monoclinic ordered AuBr₁.₅Cl₀.₅ in Pm, no. 6; LDA (remark: doubtful: it relaxed to a cell whose proportions differ from the given one's by over 8%); density of states N(E) averaged over approximately E_F ± 0.2 eV 0.645 states/eV per atom
Pb2TeBr2 in R-3m; HSE06; theoretical minimum direct band gap 2.242 eV
TiRh2NiB in P4/mmm; HSE06; E_f -0.58 eV/atom
tetragonal AgHfZr in P4/nmm, no. 129; r2SCAN; theoretical band gap 0.00 eV
η-Sn₄Au in Ccce, no. 68; r2SCAN+SOC; density of states N(E) averaged over approximately E_F ± 0.4 eV 0.400 states/eV per atom
monoclinic Au₂ThRb₂Te₄ in C2/m, no. 12; r2SCAN (remark: doubtful); ε(0) 11.7
monoclinic GeCdSn₂SbAs₃ in Cm, no. 8; r2SCAN; E_f 0.01 eV/atom
hexagonal CSi₃ in P6̄m2, no. 187; r2SCAN+rVV10; V/N 14.7 Å3/atom